Calculated properties

formula, symmetry, case, theory, result
LiCu5I6, P3m1, -, r2SCAN+D4, minimum energy spacing between the highest and second-highest valence bands near the band edge 0.00 eV; smallest principal effective mass of holes 2.07 m₀; separation ΔE between the top valence band and the next lower band at the hole band edge 0.00 eV; average in-plane m_h* 2.07 m₀
As1 O1 Y1 Zn1, "P4/nmm, #129", temperature: 300, PBEsol, "proportion of heat-carrying phonon scattering caused by 4-phonon interactions at 300 K (Peierls-Boltzmann equation, DFT-PBEsol) 8 %; MFP above which phonons contribute half of κ_L at 300 K from the Boltzmann transport equation with PBEsol 12.9 nm"
lutetium oxide bromide (LuOBr), "P4/nmm, #129", -, HSE06, calculated smallest valence-to-conduction band separation at the same k-point 5.49 eV
Ga2 Mg1 Te4, "P-42m, #111", "temperature: 300, carriers: electrons, doping: 19", derived from HSE06 and from r2SCAN's bands with HSE06's correction to the gap (with spin-orbit coupling), calculated E_gap with SO coupling 1.25 eV
ThAg2As2, P-3m1, -, HSE06, calculated band-gap energy 1.28 eV
half-Heusler titanium nickel stannide, "F-43m, #216", -, HSE06, calculated band-gap energy 0.60 eV
Sr2SiS3F2, Pnma, gap: HSE06, the Bethe-Salpeter equation (on r2SCAN's bands), "E_b^BSE (lowest singlet exciton) 1.004 eV; energy offset ΔE of the lowest optically bright exciton from the lowest singlet state 428 meV; energy difference ΔE between the first non-dark singlet state and the lowest singlet state 85 meV; total oscillator strength density of the lowest-lying bright exciton 0.54 per nm³; oscillator strength f of the lowest-energy bright exciton, maximized over light polarization 1.6 per nm³; singlet–triplet energy gap ΔE_ST 187.2 meV"
sodium pentazolate (NaN5), "Amm2, #38", -, r2SCAN, density ρ 1.87 g/cm^3; energy above the convex hull of competing phases 213 meV atom⁻¹; cohesive energy of the solid 4.05 eV per atom